Simulation summary

| Compound | Symmetry | Theory | Result |
|---|---|---|---|
| rhodium tin ruthenium oxide RhSnRuO$_{6}$ | P4$_{2}$nm, no. 102 | r2SCAN | field gradient Vzz (Rh) -6.41 ×10²¹ V/m²; field gradient's asymmetry (Rh) 0.61; field gradient Vzz (Sn) 8.13 ×10²¹ V/m²; field gradient's asymmetry (Sn) 0.12; field gradient Vzz (Ru) 16.5 ×10²¹ V/m²; field gradient's asymmetry (Ru) 0.13 |
| ScHfW$_{4}$ intermetallic | F$\bar{4}$3m, no. 216 | r2SCAN | field gradient Vzz (Sc) 0.00 ×10²¹ V/m²; field gradient Vzz (Hf) 0.00 ×10²¹ V/m²; field gradient Vzz (W) -13.9 ×10²¹ V/m²; field gradient's asymmetry (W) 0.00 |
| scandium palladium telluride ScPd$_{9}$Te$_{2}$ | P4/mmm, no. 123 | r2SCAN | field gradient Vzz (Sc) 0.54 ×10²¹ V/m²; field gradient's asymmetry (Sc) 0.00; quadrupole coupling size (Sc) 2.88 MHz; highest NQR line (Sc) 0.617 MHz; field gradient Vzz (Te) 5.05 ×10²¹ V/m²; field gradient's asymmetry (Te) 0.00 |
| lanthanum gold zinc germanide La$_{2}$AuZn$_{3}$Ge$_{4}$ | P$\bar{4}$m2, no. 115 | r2SCAN | field gradient Vzz (La) 1.85 ×10²¹ V/m²; field gradient's asymmetry (La) 0.82; quadrupole coupling size (La) 9.23 MHz; highest NQR line (La) 1.84 MHz |